r2SCAN+rVV10//rev-vdW-DF2 run on SiHI adsorbed on Si-terminated C49-TiSi2(021) (axes a < c < b) (remark: the same calculation in rev-vdW-DF2 missed its lab check) finished: formation energy referenced to gas-phase SiH₄, HI and H₂ = -1.66 eV